Computed values

r²SCAN-D4//ωB97X-D3(BJ) run on gas-phase dissociative ionization e⁻ + ZnMe(nPr) → Zn(nPr) + CH3⁺ + 2 e⁻ (remark: not checked against measurements) finished: 0 K thermochemical limit for the reaction = 13.01 eV
CCSD(T)//ωB97X-D3(BJ) run on gas-phase DEA reaction InFBr2 + e⁻ → InFBr⁻ + Br (remark: not checked against measurements) finished: 0 K thermochemical limit for the reaction = -0.16 eV
PBE0-D3(BJ)//ωB97X-D3(BJ) run on the gas-phase ion-pair formation e⁻ + CaI2 → CaI⁺ + I⁻ + e⁻ (remark: not checked against measurements) finished: 0 K thermochemical limit for the reaction = 6.65 eV
PBE0-D3(BJ)//ωB97X-D3(BJ) run on the gas-phase dissociative electron attachment e⁻ + GeCl2(NEtMe) → GeCl2⁻ + NEtMe (remark: not checked against measurements) finished: 0 K thermochemical limit for the reaction = -0.25 eV
ωB97M-V//ωB97X-D3(BJ) run on electron-impact dissociative attachment of NbOCl2 gas forming NbOCl and Cl⁻ (remark: not checked against measurements) finished: 0 K thermochemical limit for the reaction = 1.23 eV
r²SCAN-D4//ωB97X-D3(BJ) run on gas-phase dissociative attachment (e + Ta(NH2) → NH2 + Ta⁻) (remark: not checked against measurements; an atom's spin-orbit lowering may be too small) finished: 0 K thermochemical limit for the reaction = 3.90 eV
ωB97M-V//ωB97X-D3(BJ) run on gas-phase dissociative ionization e⁻ + GeH2(NMe3) → GeH2 + NMe3⁺ + 2 e⁻ (remark: not checked against measurements) finished: 0 K thermochemical limit for the reaction = 8.88 eV
PBE0-D3(BJ)//ωB97X-D3(BJ) run on gas-phase dissociative ionization e⁻ + WO2H(OiPr) → WO2H + OiPr⁺ (rearranged) + 2 e⁻ (remark: not checked against measurements) finished: 0 K thermochemical limit for the reaction = 10.68 eV
ωB97M-V//ωB97X-D3(BJ) run on the gas-phase dissociative ionization e⁻ + AlH(SiH3) → Al(SiH3)⁺ + H + 2 e⁻ (remark: not checked against measurements) finished: 0 K thermochemical limit for the reaction = 9.38 eV
B2GP-PLYP-D3(BJ)//ωB97X-D3(BJ) run on gas-phase reaction e + Ir(SiH3)(CO)2 → CO⁺ + Ir(SiH3)(CO) + 2e (remark: not checked against measurements) finished: 0 K thermochemical limit for the reaction = 16.12 eV
ωB97M-V//ωB97X-D3(BJ) run on gas-phase DEA reaction SiF2(NCO) + e⁻ → SiF(NCO)⁻ + F (remark: not checked against measurements) finished: 0 K thermochemical limit for the reaction = 3.78 eV
PBE0-D3(BJ)//ωB97X-D3(BJ) run on the gas-phase dissociative electron attachment e⁻ + Si(allyl)Me3 → Si(allyl)Me2 + CH3⁻ (remark: not checked against measurements) finished: 0 K thermochemical limit for the reaction = 3.70 eV
B2GP-PLYP-D3(BJ)//ωB97X-D3(BJ) run on gas-phase ion-pair formation e⁻ + CuCp(PF3) → Cu(PF3)⁺ + Cp⁻ + e⁻ (remark: not checked against measurements) finished: 0 K thermochemical limit for the reaction = 8.71 eV
PBE0-D3(BJ)//ωB97X-D3(BJ) run on the gas-phase dissociative ionization e⁻ + SiCl(OMe)2 → Si(OMe)2 + Cl⁺ + 2 e⁻ (remark: not checked against measurements) finished: 0 K thermochemical limit for the reaction = 15.86 eV
CCSD(T)//ωB97X-D3(BJ) run on the gas-phase dissociative electron attachment e⁻ + SF5Cl → SF4Cl⁻ + F (remark: not checked against measurements) finished: 0 K thermochemical limit for the reaction = -0.31 eV
PBE0-D3(BJ)//ωB97X-D3(BJ) run on electron-induced dipolar dissociation of gaseous W(NH2)2 into W(NH2)⁺ and NH2⁻ (remark: not checked against measurements; a ground state's spin is unsure) finished: 0 K thermochemical limit for the reaction = 10.20 eV
ωB97M-V//ωB97X-D3(BJ) run on dissociative ionization of gaseous HNC into NH + C⁺ + 2 e⁻ by electron impact, parent molecule: hydrogen isocyanide finished: 0 K thermochemical limit for the reaction = 20.44 eV
ωB97M-V//ωB97X-D3(BJ) run on gas-phase dissociative ionization e⁻ + Si(nPr)F2 → SiF2 + nPr⁺ (rearranged) + 2 e⁻ (remark: not checked against measurements) finished: 0 K thermochemical limit for the reaction = 8.55 eV
B2GP-PLYP-D3(BJ)//ωB97X-D3(BJ) run on gas-phase dissociative ionization e⁻ + CoCp(CO) → CoCp + CO⁺ + 2 e⁻ (remark: not checked against measurements) finished: 0 K thermochemical limit for the reaction = 16.12 eV
B2GP-PLYP-D3(BJ)//ωB97X-D3(BJ) run on gas-phase reaction e + Co(SiCl3)(CO)2 → CO⁺ + Co(SiCl3)(CO) + 2e (remark: not checked against measurements; a ground state's spin is unsure) finished: 0 K thermochemical limit for the reaction = 14.96 eV
ωB97M-V//ωB97X-D3(BJ) run on the gas-phase ion-pair formation e⁻ + SnH2(CF3) → SnH(CF3)⁺ + H⁻ + e⁻ (remark: not checked against measurements) finished: 0 K thermochemical limit for the reaction = 10.12 eV
ωB97M-V//ωB97X-D3(BJ) run on dissociative ionization of gaseous TeO2F2 into TeO2F + F⁺ + 2 e⁻ by electron impact (remark: not checked against measurements) finished: 0 K thermochemical limit for the reaction = 20.76 eV
PBE0-D3(BJ)//ωB97X-D3(BJ) run on gas-phase DEA reaction ReF3 + e⁻ → ReF2⁻ + F (remark: not checked against measurements) finished: 0 K thermochemical limit for the reaction = 2.81 eV
ωB97M-V//ωB97X-D3(BJ) run on gas-phase dissociative ionization e⁻ + Rh(C5Me5) → Rh⁺ + C5Me5 + 2 e⁻ (remark: not checked against measurements; an atom's spin-orbit lowering may be too small) finished: 0 K thermochemical limit for the reaction = 10.16 eV
ωB97M-V//ωB97X-D3(BJ) run on gas-phase ion-pair formation e⁻ + EtSH → C2H5⁺ + SH⁻ + e⁻, parent molecule: ethanethiol (remark: not checked against measurements) finished: 0 K thermochemical limit for the reaction = 8.86 eV
PBE0-D3(BJ)//ωB97X-D3(BJ) run on the gas-phase dissociative electron attachment e⁻ + PO(OH)2 → P(OH)2⁻ (as loosely held pieces) + O (remark: not checked against measurements; a ground state's spin is unsure) finished: 0 K thermochemical limit for the reaction = 4.74 eV
B2GP-PLYP-D3(BJ)//ωB97X-D3(BJ) run on gas-phase ion-pair formation e⁻ + Zn(NEt2)2 → Zn(NEt2)⁻ + NEt2⁺ (rearranged) + e⁻ (remark: not checked against measurements) finished: 0 K thermochemical limit for the reaction = 6.96 eV
B2GP-PLYP-D3(BJ)//ωB97X-D3(BJ) run on gas-phase DEA pathway from InH3(OH2) to H plus an InH2(OH2)⁻ ion consisting of weakly bound subunits (remark: not checked against measurements) finished: 0 K thermochemical limit for the reaction = 1.53 eV
CCSD(T)//ωB97X-D3(BJ) run on the gas-phase dissociative electron attachment e⁻ + SiHBr2I → SiBr2I⁻ + H (remark: not checked against measurements) finished: 0 K thermochemical limit for the reaction = 0.51 eV
r²SCAN-D4//ωB97X-D3(BJ) run on the gas-phase dissociative ionization e⁻ + SnH3(OiPr) → SnH3 + OiPr⁺ (rearranged) + 2 e⁻ (remark: not checked against measurements) finished: 0 K thermochemical limit for the reaction = 8.79 eV
B2GP-PLYP-D3(BJ)//ωB97X-D3(BJ) run on gas-phase dissociative ionization e⁻ + Al(acac) → Al⁺ + acac + 2 e⁻, acac: acetylacetonato (remark: not checked against measurements) finished: 0 K thermochemical limit for the reaction = 11.13 eV
B2GP-PLYP-D3(BJ)//ωB97X-D3(BJ) run on electron-impact dissociative attachment of ZnCl(NiPr2) gas forming Zn(NiPr2) and Cl⁻ (remark: not checked against measurements) finished: 0 K thermochemical limit for the reaction = 1.11 eV